First-principles data

Q: What does r²SCAN+rVV10 give for Au substituting for Pb in SrPbHf2O6 (Amm2) (1 in 4)?
A: The net magnetic moment of the simulation cell (spin only) is 1 Bohr magnetons and the maximum local spin moment is 0.515 Bohr magnetons.

Q: What does r²SCAN+rVV10 give for S substituting for O (site 1 of 3) in monoclinic Rb2NaMnO4 (No. 11) (1 out of 16)?
A: The net magnetic moment of the simulation cell (spin only) is 8 Bohr magnetons and the maximum local spin moment is 1.546 Bohr magnetons.